First-principles data

Task: estimate the r2SCAN on HSE06 geometries result for a F-for-O substitution in monoclinic HfO$_{2}$ (charge 0, spin 1/2, on the O site with 3 Hf at a mean 2.08 Å, about C1 symmetry, nucleus: F with 3 Hf at 2.18 to 2.26 Å and 1 O at 2.48 Å, part of the defect, 2.21 Å from the atom with the most spin) (remark: in a test radical the isotropic part was over 25% off the all-electron value).
Answer: ¹⁹F isotropic hfc constant 15.9 MHz and anisotropic hf coupling A$_{aniso}$ of ¹⁹F (A∥ = A$_{iso}$ + 2A_aniso) 5.03 MHz

Q: What does PBE0-D3(BJ)/SMD//B3LYP-D4 with no outer waters give for NH$_{3}$ binding to [Hg(H$_{2}$O)$_{6}$]²⁺ in water (giving [Hg(NH$_{3}$)(H$_{2}$O)$_{5}$]²⁺ + H$_{2}$O) (remark: the same calculation in ωB97M-V/SMD missed its lab check; the method's mean absolute error on like measurements is 8.8 log units)?
A: The log10 of the complex formation constant at 25 °C is 11.5.

Q: What does HSE06 ΔSCF on r2SCAN geometries give for an O atom (of a hydroxyl; neighbours Ga at 1.94 Å (which has 4 O), Zn at 1.98 Å (4 O); H at 1.000 Å; 1.0 Å from the defect) at interstitial H (charge -1; as a hydroxyl; nearest metals Ga at 2.3 Å, Zn at 2.4 Å, Zn at 2.7 Å, Ga at 2.8 Å and In at 2.9 Å) in amorphous InGaZnO4 of low density (5.53 g/cm³) (remark: a learned potential made the glass; metals trap two of the electrons, and in HSE06 such forms are almost never as stable as charge +1; without the cell's charged background, about 0.2 eV higher per unit of positive charge)?
A: The O 1s chemical shift in binding energy, referenced to the average of all O sites in the defect-free film is 1.10 eV.

Task: estimate the HSE06 on r2SCAN+rVV10 geometries result for La substituting for Zr paired with an O vacancy at the 180° domain wall on (010) in polar orthorhombic (Pca2₁) ZrO$_{2}$ (Pbca-like wall with tetragonal mode reversed and polar layers in registry, q = +1, defect pair at (0, 0, 0) and (0.25, -0.25, 0.25) in the nonpolar parent cell, 3-fold coordinated O site, one pair per 54 Å² of wall, wall motion with O passing through the cation plane) (remark: not checked against measurements).
Answer: E$_{b}$ of the pristine domain wall (same wall area) 0.768 eV